First-principles data

1. monoclinic gallium oxide, P_O, on the 4i site with 3 Ga neighbours at a mean 1.87 Å: DD-RSH-CAM (remark: this charge state isn't settled) distance from the P atom to its nearest neighbour, O (charge +7) 1.52 Å, displacement of the P atom from the lattice site (charge +7) 2.59 Å, displacement of the P atom from the lattice site (charge +5) 1.69 Å
2. surface reaction CH3F_ads → CH3_ads + F_ads on tetragonal MoSi2(110) terminated by both Mo and Si atoms: harmonic transition-state theory on rev-vdW-DF2 (remark: this method missed its lab check on barriers) log10 of the forward rate constant in s⁻¹ (200 °C) 5.0, log10 of the forward rate constant in s⁻¹ (300 °C) 6.5, log10 of the forward rate constant in s⁻¹ (400 °C) 7.6, log10 of the backward rate constant in s⁻¹ (300 °C, per site at unit coverages) -4.7, log10 of the reaction probability per collision from the gas (300 °C) -5.2
3. monoclinic hafnium oxide in P21/c, La_Hf–Zr_Hf pair, charge +1, spin 1, about C1 symmetry, nucleus: Zr with 7 O at 2.05 to 2.20 Å, part of the defect, 2.05 Å from the atom with the most spin: DD-PBE0 on HSE06 geometries (remark: the isotropic part lacks core polarization) axial ⁹¹Zr hyperfine coupling b (A∥ = a + 2b) -0.35 MHz
4. α-quartz SiO2(10-10) bearing 7.6 vicinal Si-OH per nm², surface O atom (bonded to H and Si, and to In of the adsorbate; donating an H bond to O; level with the adsorbate-free surface's top heavy atom) beside the adsorbed product of the step O-H* + InMe3 → O-InMe2* + CH4, coverage 0.76 per nm²: r2SCAN on r2SCAN+rVV10 geometries (remark: the product may have lower forms) Bader charge of O (ground state) -1.51 e, Bader charge of O (with the core hole, counting its charge) -0.89 e